Computed values

| crystal | space group | functional | remark | ΔE_mix vs. Pmmn Cu3Ge and Pmmn Cu3Ga [meV/atom] |
|---|---|---|---|---|
| Cu12Ga3Ge | Fmm2 | DFT-r2SCAN | doubtful | 0.498 |